Within r2SCAN meta-GGA, oxygen replacing carbon at the silicon-core 90° Shockley partial basal dislocation in carborundum (SiC) [No. 186] (4H polytype, Burgers vector 1/3⟨1-100⟩, line along ⟨11-20⟩, glide plane (0001), core structure: glide set, with the single-period reconstruction, one defect per 12.3 Å of line) is found to have a distance from O to its nearest atom (at the core, charge +1) of 1.77 Å, a Löwdin charge of O (at the core, charge +1) of -0.72 e, a Hirshfeld moment of O (at the core, charge +1) of 0.03 μB, a distance of its best site from the core's centre (charge +1) of 2.1 Å and an excess Voronoi volume of its best site in the clean core (charge +1) of 0.5 %.